DFT results

Compound	Case	Method	Remark	Result
amorphous phase of In-Ga-Zn-O with 1:1:2 cation stoichiometry	O atom (bonded to 1 In, 1 Ga and 1 Zn at 1.81 to 2.06 Å), melt-quench model no. 1, without defects	LAK on r2SCAN geometries	such values missed their lab check; a learned potential made the glass; the sign means little, as η is near 1	NQCC C_Q for ¹⁷O -4.39 MHz
CHF₃ adsorbed on bare TiSi₂(001), Strukturbericht type C54	molecular adsorption, coverage 0.64 nm⁻²	optB88-vdW	the thin slab distorts; the surface is metastable, as it has a lower form	shortest F_ads–Ti_surf bond distance 2.33 Å
H-terminated Si(100)-(2×1), one H per dimer atom	etch step (*Ge)(*Si)(*SiH)SiF + HF(g) → (*Ge)(*SiH)SiF2 + *SiH (HF breaking the Si-Si back bond; Ge in place of one of the site's Si neighbours), surface unit cell of 1.18 nm²	ωB97M-V//r2SCAN+rVV10	not checked against measurements	adsorption energy of the reactant in the initial state, negative when bound -0.37 eV; energy of reaction, separated reactants to product -0.92 eV
a-Al₂O₃/a-InGaZnO₄ stack	Ga atom (bonded to 5 O at 1.87 to 2.10 Å; 1.1 Å into the amorphous InGaZnO4 from the interface) in a stack	HSE06 ΔSCF	atoms' shifts narrowly missed their lab check; one small model of the interface	ΔBE(Ga 2p) vs. the amorphous InGaZnO₄ interior mean 0.28 eV
single Rh atom on suspended single-layer 1T-PtSe₂ with one V_Se in the top face	at the transition state for crossing the sheet	r2SCAN+rVV10	-	deformation energy, E_def, of the 2D sheet 2.63 eV
gas-phase reaction SiH3Ph → SiH2 + C6H6	-	ωB97M-V//PBE0-D3(BJ)	not checked against measurements	reaction enthalpy change, ΔH_rxn (298 K) 219.4 kJ mol⁻¹; ΔG (298 K, 1 bar) 178 kJ mol⁻¹; ΔG (500 K, 1 bar) 149 kJ mol⁻¹; ΔG (700 K, 1 bar) 120 kJ mol⁻¹
otherwise H-terminated 4H-SiC(0001)	reaction C3H8(g) → CH(CH3)2* + H* (dissociative adsorption) at two neighbouring top atoms (bare Si and bare Si), surface cell area 0.98 nm²	r2SCAN+rVV10	its electronic state is in doubt	ZPE(TS) − ZPE(separated reactants) -0.19 eV; ZPE shift of the initial-state adsorption energy (before reaction) -0.01 eV; zero-point energy correction to the reaction energy from the separated reactants to the product -0.07 eV
the reaction Al(CH3)F2* → Al(CH3)F* + F* on Rh(211)	-	harmonic transition-state theory on r2SCAN+rVV10//rev-vdW-DF2	the same calculation in rev-vdW-DF2 missed its lab check on barriers; the slab's lower magnetic state isn't used	log₁₀ of the forward rate constant kf (s⁻¹) at 200 °C 2.6; log₁₀ of the forward rate constant kf (s⁻¹) at 300 °C 4.5; log₁₀ of the forward rate constant kf (s⁻¹) at 400 °C 5.7; log10 kb (s⁻¹ per site, unit coverages) at 300 °C 10.2; log10 of the reactive sticking coefficient at 300 °C 0.0
amorphous phase of In-Ga-Zn-O with 3:1:2 cation stoichiometry	O atom (bonded to 3 In and 1 Zn at 1.92 to 2.28 Å), melt-quench model no. 1, without defects	r2SCAN with semicore states	such values missed their lab check; a learned potential made the glass	NQCC C_Q for ¹⁷O -1.69 MHz
In-doped m-Hf₀.₅Zr₀.₅O₂ (P21/c), 12.5 cat% In, with 3.12% compensating O vacancies	relaxed lattice parameters and positions (zero stress), one Hf₁₄Zr₁₄In₄O₆₂ SQS, no configurational averaging	r2SCAN+rVV10	not checked against measurements	average high-frequency dielectric constant ε∞ 4.62
initially bare Mo(110), after adsorbing 14.3 N per nm²	0.84 nm² cell	r2SCAN+rVV10	a rebuilt layer, which a real surface needn't reach; this method missed its lab check on level shifts	vacuum level relative to the Fermi level 4.80 eV; work function change relative to the unmodified surface 0.14 eV
Si–O bond cleavage in Si(OH)₂F-OSiH₃ (SiO₂ cluster model) by HF with H₃PO₄ in aqueous solution	with 3 extra water molecules treated explicitly, 1 mol L⁻¹ preassembled etchant, via an associative pathway	PBE0-D3(BJ)/SMD//B3LYP-D4	this method missed its lab check; in ωB97M-V/SMD it lies below a neighboring minimum, so is no barrier from that side	relative Gibbs energy of TS3 (Si-O scission, 25 °C, separated reactants = 0) 32.4 kJ mol⁻¹